Calculated properties

Q: What does DFT (r2SCAN) give for ordered BaSe<sub>0.5</sub>Te<sub>0.5</sub> (Pmmn)?
A: The lattice constant a is 4.827 Å, the lattice constant b is 6.882 Å and the lattice constant c is 9.714 Å.

Task: estimate the r2SCAN+D3(BJ) result for a substitutional bismuth impurity at the selenium site (Bi<sub>Se</sub>) (site 1 of 3) in Hf<sub>2</sub>Ti<sub>2</sub>S<sub>5</sub>Se<sub>3</sub> (Pm) (sublattice concentration 1/6).
Answer: lattice constant a 6.179 Å, lattice constant b 3.546 Å, lattice constant c 12.19 Å, mean distance from the doped site to its 3 nearest neighbours 3.023 Å and change in volume per atom 1.929 %

Q: What does rev-vdW-DF2 give for La<sub>2</sub>Pd<sub>6</sub>P (R-3m)?
A: The density of states within about 0.2 eV of the Fermi level is 0.559 states/eV per atom.

Task: estimate the r2SCAN+SOC result for the Sc<sub>3</sub>Pt<sub>2</sub>Ga<sub>3</sub>(10-10) surface (P-62m) (18.3 Å slab).
Answer: density of states within about 0.2 eV of the Fermi level 0.557 states/eV per atom

Task: estimate the PET-OMat-S (machine-learned potential) result for the (11-20) surface of DyCuSn (P63mc) (4.5 Å film).
Answer: surface energy 1.1 J/m2

Task: estimate the DFT-PBEsol result for the (010) surface of SnTaNbO6 (Cm) (5.8 Å film).
Answer: ionization energy 6.8 eV

Task: estimate the PET-OMat-S (machine-learned potential) result for TiCoGe<sub>2</sub> (P4/nmm).
Answer: shear modulus (Hill average) 73.25 GPa, Young's modulus (Hill average) 182.8 GPa, elastic constant C11 205.5 GPa, elastic constant C12 90.47 GPa, elastic constant C13 74.32 GPa and elastic constant C33 197.9 GPa

Task: estimate the hybrid DFT (HSE06) result for the (010) surface of BaCuSn (C2/m) (8.7 Å film) (remark: doubtful: it includes the strain energy of another functional's geometry).
Answer: surface energy 0.8 J/m2

Q: What does DFT (r2SCAN) give for the ordered Cd<sub>0.5</sub>Hg<sub>0.5</sub>Te(110) surface (I-42d) (6.9 Å slab)?
A: The calculated band gap is 1.4 eV.

Task: estimate the rMS-RPBEl result for the (11-20) surface of Ni2CuAl4 (R-3m) (8.1 Å film).
Answer: density of states within about 0.2 eV of the Fermi level 0.454 states/eV per atom

Task: estimate the hybrid DFT (HSE06) result for LiMnCl3 (R-3).
Answer: largest spin moment on one atom 4.575 μB

Q: What does hybrid DFT (HSE06) give for the Ag<sub>2</sub>SiSeTe<sub>2</sub>(010) surface (Cmc2<sub>1</sub>) (7.4 Å slab)?
A: The calculated band gap is 1.9 eV.

Task: estimate the DFT-PBEsol result for a neutral Zn vacancy in Mg3Cd2ZnS6 (P3m1) (48-atom cell, from the pure elements).
Answer: defect formation energy 4.2 eV

Task: estimate the hybrid DFT (HSE06) result for Co3Ni (Pmmn).
Answer: calculated band gap 0.0 eV

Q: What does DFT (r2SCAN) give for a substitutional rhenium impurity at the iridium site (Re<sub>Ir</sub>) in Mo<sub>3</sub>Ir (Pm-3n) (sublattice concentration 1/8)?
A: The lattice constant a is 4.976 Å, the mean distance from the doped site to its 12 nearest neighbours is 2.774 Å and the change in volume per atom is 0.167 %.

Task: estimate the hybrid DFT (HSE06) result for Ga2Se3 (I41md).
Answer: calculated widest gap near the Fermi level 2.721 eV and calculated gap between filled and empty levels 2.721 eV
As measured, Ga2Se3 (phase not stated) has a band gap of 1.9 eV.